{"compound": "cubic Cu₃Si₄O₁₂", "space_group": "Im3̄", "method": "WC", "magnetic moment [μB per atom]": 0.05}